reaction Ru(CH2CHCHCH2)(PhEt)* + O* → Ru(CH2CHCCH2)(PhEt)* + OH* on Ru(10-15), PhEt: ethylbenzene; rev-vdW-DF2 (remark: this method missed its lab check); activation energy relative to the separately adsorbed reactants: 2.12 eV
MoOF4* + B* → MoOF3* + BF* over Mo(110) at an B precoverage of 23.2 per nm², in-plane cell area 1.12 nm²; RPBE//rev-vdW-DF2 (remark: the barrier may be too high, as the path starts above the reactants' lowest state; the barrier may be too low, as DFT didn't follow the whole path; DFT didn't follow the whole path); activation energy relative to the separately adsorbed reactants: 0.55 eV